DFT results

## a C dangling bond (backed by three Si) near the interface of SiO2 on the polar faces of 4H-SiC (model 3), 0.9 Å into the 4H-SiC from interface 2, the C face, (000-1), of 4H-SiC against SiO2
HISS results
remark: one site in one model; one charge is only metastable; the same calculation in HSE06 failed its lab check
E(+1/0) − E$_V$ in terms of the 4H-SiC valence band edge: -0.11 eV